First-principles data

sapphire (Al2O3), Ni at the Al position (NiAl), charge 0, spin 1/2, about C1 symmetry, nucleus: Ni with 6 O at 1.87 to 2.01 Å, part of the defect and with the most spin; r²SCAN on HSE06 geometries (remark: transition-metal guests' couplings missed their lab check; the orbital term is left out, and may be large); ⁶¹Ni anisotropic hyperfine interaction constant b (A∥ = a + 2b): 70.4 MHz